Relaxed structures from a DFT study of interstitial N near the interface of SiO2 on Si3N4

They can include metastable forms and reference structures, such as a clean host or a free molecule. Learned potentials proposed many of the starting structures, and made any amorphous part.

A periodic cell (H22N163O150Si194, charge +1), relaxed in HSE06:
529
Lattice="11.3 11.3 0 -11.3 11.3 0 0.0291 0.0511 25.4063" pbc="T T T"
O 8.4 9.082 0.011
O 6.198 10.162 0.072
O -2.704 17.663 0.056
Si 6.858 8.682 0.194
O -5.009 10.134 0.158
Si -4.434 8.618 0.259
Si -8.08 9.718 0.324
Si 3.202 9.731 0.298
O -0.806 10.581 0.337
O 10.59 10.73 0.273
N -0.659 19.336 0.295
O -2.298 5.907 0.366
N 1.794 6.476 0.355
N -0.585 7.867 0.44
N 1.636 17.742 0.388
Si -1.672 2.274 0.683
Si -1.617 13.562 0.728
O 5.049 5.935 0.775
N 4.184 8.367 0.792
O 4.995 17.197 0.801
O -0.219 2.956 0.947
N -7.13 8.343 0.853
N 1.673 9.264 0.886
N 1.674 20.55 0.892
O -0.166 14.259 1.021
Si 1.162 2.047 1.059
N -7.514 11.136 1.102
N 3.748 11.154 1.093
Si 1.19 13.308 1.084
Si -5.15 16.08 1.059
Si 6.155 16.091 1.082
Si -1.652 18.25 1.109
N -3.005 3.108 1.299
Si 3.495 3.842 1.329
Si -5.778 10.916 1.306
Si 5.481 10.925 1.265
N -2.951 14.41 1.304
Si 3.518 15.129 1.323
Si -1.289 6.615 1.415
N -5.004 12.338 1.645
N 6.278 12.328 1.618
O -8.729 13.854 1.674
O 2.574 13.864 1.712
N -6.194 14.823 1.732
N 5.117 14.795 1.706
N -0.969 16.769 1.679
N -4.679 7.956 1.844
N 6.618 7.996 1.78
N -2.002 12.187 1.848
N 9.267 12.183 1.813
Si -0.664 11.116 1.894
Si 10.645 11.18 1.872
N -0.095 5.507 2.01
Si 1.527 6.132 1.973
Si 1.673 17.497 2.039
Si -3.496 12.917 2.089
Si 7.78 12.901 2.074
N 0.702 0.906 2.222
N 0.722 12.149 2.223
N 2.727 4.97 2.34
Si 5.022 8.426 2.346
N 0.094 16.582 2.262
N -4.187 5.281 2.442
Si -6.265 8.42 2.401
N 2.783 16.261 2.371
N -4.131 16.6 2.377
Si 1.31 9.18 2.583
Si 1.3 20.523 2.582
Si 5.533 13.443 2.724
Si -5.755 13.472 2.735
Si -3.26 3.893 2.818
N -6.09 10.058 2.821
N 5.199 10.06 2.78
Si -3.192 15.224 2.803
N -2.189 18.548 2.8
N -0.323 21.095 2.812
N -2.147 7.106 2.905
N -0.309 9.762 2.866
Si -7.535 11.029 2.895
Si 3.75 11.013 2.887
Si -3.951 18.248 2.915
H -1.054 20.406 2.937
Si -3.899 6.92 2.967
H -1.022 9.048 2.959
N 1.478 7.534 3.088
N 1.453 18.857 3.105
H 3.61 6.904 3.443
N 7.082 13.839 3.416
N -4.195 13.883 3.409
Si -0.314 4.615 3.463
N -8.912 10.187 3.515
N 2.399 10.151 3.53
H 3.728 18.083 3.479
N -6.976 12.574 3.636
N 4.317 12.561 3.63
N 0.886 3.425 3.743
N -1.802 3.839 3.747
N -6.903 7.497 3.72
N 4.413 7.474 3.658
Si 0.724 1.698 3.835
Si 2.391 4.238 3.848
N -1.772 15.057 3.829
Si -0.239 15.718 3.773
Si 0.774 12.879 3.865
N 0.987 14.601 3.89
Si 2.458 15.485 3.872
H -1.55 1.89 4.106
H -1.498 13.16 4.124
N -0.823 1.274 4.437
N -0.793 12.513 4.445
Si -1.657 18.045 4.423
Si -1.641 6.707 4.539
N 6.809 7.395 4.542
N -0.135 5.987 4.649
N -4.466 7.379 4.593
N -0.148 17.294 4.604
N 2.423 5.66 4.735
Si 1.348 6.906 4.735
N 2.397 16.917 4.745
Si 1.364 18.201 4.755
N -9.327 12.435 4.905
N 2.02 12.369 4.941
N 3.436 3.517 4.994
N 3.508 14.803 5.024
N -2.868 16.874 4.986
N -2.866 5.544 5.108
Si 5.233 7.189 5.14
Si -9.4 10.713 5.107
Si 1.927 10.652 5.133
Si 3.568 13.128 5.128
Si -7.764 13.157 5.109
Si -6.042 7.214 5.183
H -3.854 13.731 5.199
H 7.425 13.748 5.202
Si -2.267 4.014 5.465
Si -2.33 15.351 5.497
N 0.35 10.369 5.692
N 0.329 21.698 5.659
Si -0.999 11.555 5.784
Si 10.288 11.601 5.769
N -2.02 19.074 5.771
Si -3.506 6.835 5.932
N -2.025 7.757 5.859
Si -3.511 18.154 5.858
Si 3.313 4.976 5.963
N 4.881 5.643 5.999
N -3.245 14.012 5.977
N 8.069 13.999 5.96
Si 3.328 16.274 5.984
N 4.872 16.972 6.03
N 1.869 7.676 6.224
N -8.224 10.123 6.238
N 1.869 18.972 6.224
N 3.093 10.1 6.274
N -2.372 10.651 6.277
N 8.926 10.669 6.255
H -0.463 5.011 6.38
H -5.744 10.663 6.409
N 5.074 8.237 6.549
H 5.568 10.625 6.458
N -6.225 8.275 6.572
H -0.813 16.645 6.594
N -1.132 4.308 6.666
N -7.118 12.82 6.685
N 4.208 12.796 6.699
Si -7.933 8.513 6.814
Si 3.371 8.484 6.815
N -1.289 15.77 6.754
Si -1.996 9.06 6.908
Si -1.995 20.37 6.855
Si -7.013 11.117 6.968
Si 4.296 11.096 7
N -0.565 0.834 7.307
N -0.563 12.124 7.312
N -4.266 17.826 7.341
N 2.295 5.152 7.376
N -4.292 6.539 7.403
Si 0.368 10.618 7.398
N 2.299 16.452 7.382
Si -5.491 16.552 7.409
Si 5.801 16.557 7.44
Si 0.354 21.921 7.37
Si -3.837 13.767 7.566
Si 7.475 13.772 7.551
N 6.066 14.828 7.648
N -3.595 9.141 7.749
N 7.711 9.131 7.702
Si 7.988 10.873 7.739
N -5.235 14.824 7.65
Si 1.839 6.772 7.754
Si 6.349 8.101 7.832
Si -3.309 10.874 7.755
Si 1.846 18.07 7.761
Si -4.961 8.12 7.867
N -4.498 12.146 7.916
N 6.806 12.152 7.919
N -0.536 20.552 7.922
N -0.537 9.266 7.962
N -9.666 11.489 8.127
N 1.639 11.509 8.146
Si -6.622 13.832 8.09
Si 4.682 13.829 8.094
N 0.558 14.465 8.222
N 0.593 3.143 8.263
Si -1.041 3.782 8.251
N 3.18 7.666 8.338
Si -1.076 15.104 8.285
N 3.177 18.974 8.334
Si 0.539 1.479 8.401
Si 0.529 12.793 8.398
N -2.364 2.697 8.498
N -2.368 13.988 8.507
Si 1.962 4.048 8.633
Si 1.947 15.342 8.628
N -7.083 10.823 8.692
N 4.22 10.83 8.723
N 4.939 5.532 8.833
N 0.591 6.933 8.945
N -8.027 14.376 8.883
N 3.252 14.355 8.871
N 4.911 16.824 8.857
N 0.581 18.224 8.935
N -2.412 11.143 9.192
N 8.892 11.133 9.172
Si -5.635 11.65 9.233
Si 5.673 11.662 9.243
Si 0.245 8.585 9.308
Si 0.235 19.885 9.289
Si 4.325 6.995 9.438
N 5.649 8.122 9.446
Si -8.708 10.953 9.423
Si 2.594 10.963 9.442
N -5.67 8.128 9.472
Si 4.312 18.299 9.45
N -1.072 4.842 9.597
Si -1.882 12.738 9.585
Si 9.417 12.734 9.565
N -1.085 16.142 9.641
H -5.993 16.265 9.586
H 5.284 16.265 9.615
N -6.204 13.138 9.703
N 5.098 13.151 9.711
N 1.686 20.832 9.849
N 1.691 9.54 9.861
N -0.205 1.245 9.954
N -0.2 12.575 9.963
H -1.91 4.795 10.156
N 1.716 4.817 10.162
Si 0.253 5.725 10.21
H -1.896 16.068 10.235
N 1.709 16.11 10.161
Si 0.252 17.026 10.22
N -4.825 10.632 10.291
N 6.486 10.629 10.281
Si -7.732 13.581 10.415
Si 3.564 13.584 10.417
Si -3.243 11.166 10.68
Si 8.069 11.156 10.665
N -8.89 12.278 10.653
N 2.411 12.285 10.673
Si -5.422 9.127 10.849
Si 5.887 9.121 10.828
N -0.39 8.666 10.897
N -0.397 19.965 10.878
N 3.883 6.475 11.025
H -2.495 7.024 11.048
N -2.853 12.864 10.974
N 8.449 12.854 10.957
N 3.865 17.782 11.035
H -2.499 18.32 11.049
Si 2.938 5.009 11.345
Si 2.93 16.311 11.349
Si 0.653 0.845 11.359
Si 0.655 12.154 11.369
Si 1.178 9.203 11.463
Si 1.172 20.498 11.452
N -7.626 14.762 11.706
N 3.67 14.768 11.705
N -0.122 6.24 11.843
Si -1.322 7.524 11.777
N -0.123 17.547 11.848
Si -1.326 18.828 11.77
O -4.241 8.739 11.925
O 7.067 8.735 11.909
N -6.821 9.164 11.907
N 4.488 9.156 11.889
N 8.721 10.746 12.222
N -2.587 10.751 12.234
Si -7.532 7.633 12.315
Si 3.776 7.626 12.304
N -10.349 10.663 12.259
N 0.949 10.67 12.266
N 2.052 8.006 12.385
N 2.041 19.308 12.388
Si -2.212 12.465 12.489
Si 9.09 12.462 12.472
N -0.505 1.586 12.573
N -0.507 12.889 12.589
O 2.248 5.413 12.771
O 2.237 16.71 12.775
Si 1.168 6.61 12.929
O -5.696 16.036 12.932
O 5.595 16.038 12.944
Si 1.162 17.913 12.937
Si -3.856 9.936 13.002
Si 7.449 9.933 12.987
N -5.204 11.062 13.02
N 6.1 11.057 13.006
N -1.69 8.152 13.327
Si -6.679 10.242 13.304
Si 4.626 10.234 13.287
Si -6.772 14.831 13.253
Si 4.523 14.829 13.253
N -1.683 19.461 13.318
H -1.113 8.96 13.535
O -8.028 11.121 13.492
O 3.28 11.118 13.48
H -1.111 20.273 13.521
O 8.043 12.939 13.641
O -5.891 13.538 13.589
O 5.409 13.536 13.575
N 4.659 7.051 13.744
O -3.259 12.943 13.656
N -6.646 7.058 13.752
Si -9.587 10.744 13.778
Si 1.722 10.751 13.779
Si -5.298 5.962 13.922
O -3.851 6.749 13.899
Si -4.786 12.445 13.945
Si 6.515 12.443 13.929
Si -5.287 17.262 13.908
O -3.841 18.053 13.884
Si 0.122 1.882 14.113
Si 0.113 13.18 14.134
O 1.175 3.094 14.186
O 1.146 14.409 14.225
O 0.853 6.89 14.504
Si -2.895 7.94 14.524
O 0.853 18.187 14.513
Si -2.888 19.244 14.513
O 3.593 3.736 14.605
N -3.732 9.444 14.649
N 7.572 9.444 14.635
O -10.356 11.874 14.597
O 0.961 11.883 14.604
O 3.584 15.022 14.604
O 1.536 9.432 14.658
O 1.53 20.729 14.665
N 4.854 9.549 14.873
N -6.448 9.558 14.89
O -1.052 2.142 15.168
Si -6.776 7.932 15.238
Si 4.523 7.924 15.231
O -1.071 13.409 15.187
O -5.121 5.169 15.335
O -5.095 16.466 15.316
Si 2.234 3.305 15.408
Si 1.541 8.033 15.447
O 6.399 11.834 15.441
Si 2.231 14.608 15.426
O -4.897 11.835 15.458
Si 1.544 19.33 15.453
Si -5.012 10.2 15.63
Si 6.286 10.198 15.609
O 3.058 7.641 15.829
O 3.061 18.94 15.832
O -2.204 7.774 15.969
O -2.19 19.077 15.957
O -8.893 13.195 16.241
O -5.653 7.425 16.318
O 5.648 7.413 16.309
O 2.403 13.2 16.261
O 1.522 4.389 16.436
O 1.545 15.7 16.463
Si -4.977 5.99 16.716
Si -4.959 17.283 16.7
Si -1.069 1.997 16.768
O -0.804 5.823 16.833
Si -1.077 13.299 16.791
O -0.783 17.127 16.823
O 0.806 8.268 16.855
O 0.833 19.556 16.875
O 8.735 12.876 17.131
Si -2.014 6.805 17.243
O -5.149 9.991 17.244
O 6.142 9.989 17.222
O -2.563 12.887 17.195
Si -1.997 18.106 17.229
O 0.075 0.979 17.259
O -3.486 6.106 17.339
O 0.068 12.285 17.282
O -3.468 17.407 17.325
Si 0.201 4.681 17.376
Si -9.62 12.218 17.367
Si 1.672 12.221 17.382
Si 0.214 15.989 17.387
O -0.733 3.384 17.479
O -9.334 10.598 17.48
O 1.94 10.6 17.482
O -0.724 14.694 17.477
O -5.827 16.454 17.734
O 5.442 16.479 17.759
Si 1.164 9.287 18.075
Si 1.22 20.573 18.088
O -6.627 14.133 18.383
O 4.651 14.136 18.388
Si 7.952 13.135 18.507
O 7.245 14.59 18.546
Si -5.471 10.801 18.618
Si 5.826 10.808 18.589
Si -3.337 13.123 18.58
O -4.039 14.582 18.636
O -1.667 7.529 18.666
O -0.269 9.73 18.693
O -6.923 11.5 18.748
O 4.373 11.501 18.74
O -4.463 12.023 18.727
O 6.83 12.035 18.681
O -9.047 12.896 18.725
O 2.245 12.889 18.745
Si 5.776 15.248 18.731
Si -5.512 15.25 18.745
O -1.638 18.824 18.651
O -0.21 21.017 18.71
O 0.576 5.083 18.879
O 0.566 16.388 18.898
Si -7.483 12.975 19.125
Si 3.81 12.97 19.134
O 2.01 8.442 19.19
O 2.088 19.725 19.195
Si -1.356 8.875 19.537
Si -1.323 20.166 19.52
O 8.558 9.593 19.742
O 9.027 12.88 19.675
O -2.773 9.596 19.791
O -2.269 12.842 19.753
O -5.291 9.874 19.944
O 6.031 9.884 19.909
O 3.697 6.546 20.107
O 5.731 15.943 20.184
O -5.598 15.998 20.171
O 3.823 17.881 20.216
Si 2.411 7.487 20.448
Si 0.695 4.978 20.48
Si 0.718 16.284 20.496
Si 2.491 18.786 20.471
O 1.796 3.823 20.731
O -7.398 13.44 20.668
O 3.903 13.423 20.682
O 1.819 15.126 20.736
Si 7.371 9.879 20.818
O 1.222 6.462 20.91
Si -3.96 9.872 20.871
O 1.296 17.756 20.91
Si 4.729 5.672 21.015
O -0.711 8.795 21.038
O -0.692 20.091 21.031
Si 4.823 16.927 21.086
Si 8.98 12.334 21.19
O -0.685 4.55 21.267
Si -2.358 12.327 21.282
O -0.659 15.866 21.304
Si 3.103 3.268 21.498
O -3.655 11.35 21.52
O 7.702 11.347 21.466
O 10.292 11.435 21.485
Si 3.115 14.559 21.513
O 2.822 8.444 21.704
O -1.088 11.401 21.655
O 2.858 19.761 21.727
O 3.942 4.588 21.933
O 5.554 6.735 21.879
O -2.343 2.417 22.033
O -5.538 6.544 22.004
O -4.074 8.735 22.025
O 7.248 8.751 21.977
O 3.973 15.859 21.967
Si -0.486 9.984 22.144
O -2.368 13.747 22.081
Si -0.455 21.338 22.066
Si -1.271 3.566 22.449
O -10.184 10.284 22.379
O 1.093 10.274 22.383
Si -1.282 14.895 22.483
Si 6.688 7.441 22.761
O -8.647 13.784 22.812
O 2.634 13.784 22.824
Si -4.513 7.419 22.883
O -0.025 2.711 23.001
Si -9.124 9.214 22.968
Si 2.159 9.204 22.957
O -0.054 14.014 23.038
O -3.457 17.621 22.976
O -3.225 6.512 23.283
O -1.25 20.939 23.419
O -1.187 9.463 23.503
Si 1.4 2.96 23.678
O -1.981 4.349 23.68
Si 1.381 14.252 23.691
O -1.969 15.725 23.717
O 1.454 4.633 23.765
O 1.258 8.147 23.8
O 1.41 15.934 23.767
O 1.259 19.453 23.798
O 3.682 6.555 24.018
O -8.093 9.814 24.082
O 3.196 9.828 24.054
O 3.607 17.875 24.085
Si -3.143 16.7 24.269
Si -2.969 5.383 24.429
N -5.207 7.783 24.413
N 6.135 7.796 24.354
Si 2.547 5.514 24.59
Si 2.477 16.815 24.613
H -1.78 1.862 24.714
H -1.668 13.149 24.754
O 1.502 1.908 24.908
O 1.5 13.202 24.924
O -4.374 4.774 25.014
O -4.415 15.959 24.973
Si -1.365 20.788 25.005
Si 4.727 7.173 25.124
Si -1.347 9.264 25.092
O 3.374 4.255 25.191
Si -6.599 7.159 25.167
O 3.305 15.554 25.203
Si 1.069 7.989 25.39
O -2.865 8.883 25.37
Si 1.02 19.321 25.38
